Crystal  Symmetry  Method  Calculated band gap Eg [eV]  measured
Na2Hg3S4  Pbca  r²SCAN  1.66  -
tungsten trioxide  Pnma, no. 62  HSE  2.60  WO3 (phase not stated): band gap 2.8 eV (indirect, approximate)